Task: estimate the hybrid DFT (HSE06) result for Cs2CuAuS4 [Amm2].
Answer: calculated minimum direct energy gap 1.74 eV

Q: What does HSE06+D3 give for InGaTe2 [P6_3mc]?
A: The calculated minimum direct energy gap is 0.98 eV, the crystal density is 5.85 g cm⁻³ and the energy relative to competing phases is 25 meV/atom.

Q: What does DFT (r2SCAN) give for Mg2ZnTeO6 [P-1]?
A: The calculated minimum direct energy gap is 3.16 eV.

Task: estimate the hybrid DFT (HSE06) result for Pb2GeSe3 [P-3m1].
Answer: calculated minimum direct energy gap 0.50 eV